DFT results

Q: What does r2SCAN meta-GGA give for non-crystalline Ta2O5-Al2O3 (49 mol% Al2O3, balance Ta2O5) (remark: a learned potential made the glass)?
A: The static dielectric constant is 12.2.

Task: estimate the r2SCAN meta-GGA result for non-crystalline SiO2-SnO2-Ga2O3-In2O3 (34.4 mol% SnO2, 14.6 mol% Ga2O3 and 12.7 mol% In2O3, balance SiO2) (remark: a learned potential made the glass).
Answer: static dielectric constant 11.3